Calculations on Li3ReH6 (Cmc2_1, orthorhombic) with HSE yield a calculated minimum vertical gap between the valence and conduction bands of 2.69 eV, a calculated fundamental gap including spin–orbit effects of 2.48 eV and a calculated spin-orbit-corrected direct band-gap energy of 2.62 eV.